With HSE06 ΔSCF on r²SCAN+rVV10 geometries, we obtain for a C atom (in a molecule with no bond to the surface; bonded to 3 H and O) of intact adsorbed MeOH on hydroxylated alpha-phase Al2O3 (0001) with 15.3 × 10¹⁴ bridging OH groups per cm² (θ = 0.73 nm⁻²) (remark: not checked against measurements) a C 1s CLS (reference: C bonded to 3 H and O in gas-phase MeOH) of -1.44 eV.